Computed values

compound	system	functional	remark	result
amorphous In-Zn mixed oxide with a molar In-to-Zn ratio of 2:1	O atom (of those within 4 Å) whose 1s level changes most at an O vacancy holding one H (charge +1)	LAK on r2SCAN geometries	such values missed their lab check; a learned potential made the glass; some sites aren't minima in HSE06; some sites include a lasting rearrangement of the glass	average absolute ¹⁷O quadrupole coupling constant C_Q for 24 sites 2.70 MHz; smallest absolute ¹⁷O NQCC (C_Q) of 24 oxygen sites 0.66 MHz; maximum absolute nuclear quadrupole coupling constant C_Q of oxygen-17 among 24 sites 4.92 MHz; 1σ variation over 24 sites in the unsigned ¹⁷O NMR quadrupolar coupling C_Q 1.20 MHz; mean magnitude of the nuclear quadrupole coupling constant C_Q of ¹⁷O over the 6 sites bonded to 3 In 4.10 MHz; unsigned ¹⁷O QCC (C_Q), avg. of the 6 O(3 In, 1 Zn) sites 2.08 MHz
amorphous Ga-Zn mixed oxide with a molar Ga-to-Zn ratio of 1:5	O atom (of those within 4 Å) whose 1s level changes most at an O vacancy (charge 0)	r²SCAN	such values missed their lab check; a learned potential made the glass; some sites include a lasting rearrangement of the glass	mean magnitude of the nuclear quadrupole coupling constant C_Q of ¹⁷O over the 3 sites bonded to 3 Zn 4.09 MHz; mean magnitude of the nuclear quadrupole coupling constant C_Q of ¹⁷O over the 9 sites bonded to 4 Zn 2.77 MHz
amorphous In-Zn oxide (In:Zn = 1:1)	hydroxyl's O at an O vacancy holding two H (charge +2)	r²SCAN	such values missed their lab check; a learned potential made the glass; some sites aren't minima in HSE06; some sites include a lasting rearrangement of the glass	average absolute ¹⁷O quadrupole coupling constant C_Q for 7 sites 4.56 MHz; smallest absolute ¹⁷O NQCC (C_Q) of 7 oxygen sites 3.70 MHz; maximum absolute nuclear quadrupole coupling constant C_Q of oxygen-17 among 7 sites 5.76 MHz; 1σ variation over 7 sites in the unsigned ¹⁷O NMR quadrupolar coupling C_Q 0.83 MHz
underdense amorphous InGaZnO$_4$ of density 5.53 g/cm³	hydroxyl's O at interstitial H (charge +1)	HSE06 on r2SCAN geometries	such values missed their lab check; a learned potential made the glass; some sites aren't minima in HSE06; some sites include a lasting rearrangement of the glass	average absolute ¹⁷O quadrupole coupling constant C_Q for 37 sites 6.04 MHz; smallest absolute ¹⁷O NQCC (C_Q) of 37 oxygen sites 3.24 MHz; maximum absolute nuclear quadrupole coupling constant C_Q of oxygen-17 among 37 sites 7.48 MHz; 1σ variation over 37 sites in the unsigned ¹⁷O NMR quadrupolar coupling C_Q 0.95 MHz; unsigned ¹⁷O QCC (C_Q), avg. of the 7 O(1 Ga, 2 Zn) sites 6.04 MHz; mean magnitude of the nuclear quadrupole coupling constant C_Q of ¹⁷O over the 6 sites bonded to 2 In 6.51 MHz